{"compound": "monoclinic Cd4O(PO4)2", "space_group": "#14", "method": "r2SCAN", "density [g/cm³]": 5.44, "energy above competing phases [meV/atom]": 29, "cohesive energy [eV/atom]": 4.35}
{"compound": "CaHfN2", "space_group": "I41/amd", "method": "r2SCAN", "density [g/cm³]": 7.97, "energy above competing phases [meV/atom]": 114, "cohesive energy [eV/atom]": 6.24}
{"compound": "monoclinic In2SeS2", "space_group": "#8", "method": "r2SCAN+rVV10", "density [g/cm³]": 5.24, "energy above competing phases [meV/atom]": 29, "cohesive energy [eV/atom]": 3.54}
{"compound": "rhombohedral TlPbY15Ni15O56", "space_group": "#166", "method": "r2SCAN+U", "density [g/cm³]": 6.09}
{"compound": "rhombohedral Sc3Bi2I2", "space_group": "#166", "method": "r2SCAN+D4", "density [g/cm³]": 6.32, "energy above competing phases [meV/atom]": -1, "states at Fermi level [per eV per atom]": 0.30}
{"compound": "monoclinic LiCuAlBS4", "space_group": "#7", "method": "r2SCAN", "density [g/cm³]": 2.93, "energy above competing phases [meV/atom]": 27, "cohesive energy [eV/atom]": 4.32}
{"compound": "tetragonal Li9MoN5", "space_group": "#82", "method": "r2SCAN", "density [g/cm³]": 2.63, "energy above competing phases [meV/atom]": 16, "cohesive energy [eV/atom]": 3.65}
{"compound": "monoclinic Sc2O2Te", "space_group": "#15", "method": "r2SCAN+rVV10", "density [g/cm³]": 4.97, "energy above competing phases [meV/atom]": 6, "cohesive energy [eV/atom]": 6.39}
{"compound": "TlIO3", "space_group": "R3m", "method": "r2SCAN", "density [g/cm³]": 6.79, "energy above competing phases [meV/atom]": -8, "cohesive energy [eV/atom]": 2.93, "lab value": "density = 6.8 g/cm³ (trigonal)"}
{"compound": "tetragonal RbCdAs", "space_group": "#129", "method": "r2SCAN+rVV10", "density [g/cm³]": 5.24, "energy above competing phases [meV/atom]": -96, "cohesive energy [eV/atom]": 2.28}
{"compound": "ScCdSbTe", "space_group": "P4/mmm", "method": "r2SCAN+rVV10", "density [g/cm³]": 6.34, "cohesive energy [eV/atom]": 3.42, "states at Fermi level [per eV per atom]": 0.228}
{"compound": "tetragonal NdCoSi", "space_group": "#109", "method": "r2SCAN+rVV10", "density [g/cm³]": 6.59, "energy above competing phases [meV/atom]": 144, "states at Fermi level [per eV per atom]": 0.45}
{"compound": "NaSr4GdYAl(BO3)6", "space_group": "P1", "method": "r2SCAN", "density [g/cm³]": 4.38, "energy above competing phases [meV/atom]": 23}
{"compound": "monoclinic ordered In0.5Ga0.5F2", "space_group": "#14", "method": "r2SCAN", "density [g/cm³]": 4.96, "energy above competing phases [meV/atom]": -5, "cohesive energy [eV/atom]": 3.99}
{"compound": "ScZr3C3Br2", "space_group": "P2/m", "method": "r2SCAN", "density [g/cm³]": 5.56, "energy above competing phases [meV/atom]": 2, "cohesive energy [eV/atom]": 6.46, "states at Fermi level [per eV per atom]": 0.11}
{"compound": "monoclinic CrSnF7", "space_group": "#14", "method": "r2SCAN", "density [g/cm³]": 4.45, "energy above competing phases [meV/atom]": 27, "cohesive energy [eV/atom]": 4.24}
{"compound": "tetragonal ThAs2", "method": "r2SCAN", "density [g/cm³]": 8.73, "energy above competing phases [meV/atom]": 14, "cohesive energy [eV/atom]": 5.10, "states at Fermi level [per eV per atom]": 0.30}
{"compound": "trigonal ordered SrTe0.4S0.6", "space_group": "#164", "method": "r2SCAN+rVV10", "density [g/cm³]": 4.23, "energy above competing phases [meV/atom]": 56, "cohesive energy [eV/atom]": 4.65}
{"compound": "As4O6", "space_group": "P63/mmc", "method": "r2SCAN+rVV10", "density [g/cm³]": 3.63, "energy above competing phases [meV/atom]": 35, "cohesive energy [eV/atom]": 4.20, "lab value": "As4O6 (arsenolite, Fd-3m): density = 3.87 g/cm³ (298 K, X-ray density); As4O6 (arsenolite, Fd-3m): cohesive energy = 4.1007 eV per atom (0 K)"}
{"compound": "monoclinic Hf2Bi", "space_group": "#12", "method": "r2SCAN", "density [g/cm³]": 13.34, "energy above competing phases [meV/atom]": -27, "cohesive energy [eV/atom]": 5.21, "states at Fermi level [per eV per atom]": 0.39}
{"compound": "monoclinic Y2HfMo2Ge4", "space_group": "#14", "method": "r2SCAN", "density [g/cm³]": 8.38, "energy above competing phases [meV/atom]": 2, "cohesive energy [eV/atom]": 5.28, "states at Fermi level [per eV per atom]": 0.22}
{"compound": "HgZnIn4Se8", "space_group": "F-43m", "method": "r2SCAN+rVV10", "density [g/cm³]": 6.30, "energy above competing phases [meV/atom]": 23, "cohesive energy [eV/atom]": 3.11}
{"compound": "rhombohedral ordered CoSn0.0625Si0.9375", "space_group": "#146", "method": "r2SCAN", "density [g/cm³]": 7.10, "energy above competing phases [meV/atom]": 52, "cohesive energy [eV/atom]": 5.05, "states at Fermi level [per eV per atom]": 0.17}
{"compound": "orthorhombic Ba5(BO3)3Br", "space_group": "#20", "method": "r2SCAN+rVV10", "density [g/cm³]": 5.05, "energy above competing phases [meV/atom]": -6, "cohesive energy [eV/atom]": 6.23}
{"compound": "Rh2O3(II)-type Cr2O3", "method": "r2SCAN", "density [g/cm³]": 5.40, "energy above competing phases [meV/atom]": 54, "cohesive energy [eV/atom]": 5.48, "lab value": "Cr2O3 (R-3c): cohesive energy = 5.56 eV per atom; Cr2O3 (eskolaite, R-3c): density = 5.21 g/cm³ (298 K)"}
{"compound": "monoclinic NdThGeTaO8", "space_group": "#5", "method": "r2SCAN", "density [g/cm³]": 8.02}
{"compound": "orthorhombic W4SiB4H", "space_group": "#44", "method": "r2SCAN", "density [g/cm³]": 13.64, "cohesive energy [eV/atom]": 6.44, "states at Fermi level [per eV per atom]": 0.31}
{"compound": "triclinic Zn4InAsSe4", "space_group": "#1", "method": "r2SCAN+rVV10", "density [g/cm³]": 5.39, "energy above competing phases [meV/atom]": 38, "cohesive energy [eV/atom]": 3.01}
{"compound": "hexagonal Li5Ni3N3", "space_group": "#189", "method": "r2SCAN", "density [g/cm³]": 3.36, "cohesive energy [eV/atom]": 3.70, "states at Fermi level [per eV per atom]": 0.303}
{"compound": "Hf", "space_group": "Imm2", "method": "r2SCAN", "density [g/cm³]": 12.79, "energy above competing phases [meV/atom]": 117, "cohesive energy [eV/atom]": 6.24, "states at Fermi level [per eV per atom]": 0.73, "lab value": "Hf (P63/mmc): cohesive energy = 6.35 eV per atom (sublimation energy); Hf (α, hexagonal, P63/mmc): density = 13.31 g/cm³ (293 K)"}
{"compound": "tetragonal ordered BaSc2OsSn0.5Ge0.5", "space_group": "#129", "method": "PBEsol", "density [g/cm³]": 6.99, "energy above competing phases [meV/atom]": -1, "states at Fermi level [per eV per atom]": 0.13}
{"compound": "tetragonal HfNi6Pt4ZnAl8", "space_group": "#139", "method": "PBEsol", "density [g/cm³]": 10.15, "energy above competing phases [meV/atom]": 41, "states at Fermi level [per eV per atom]": 0.40}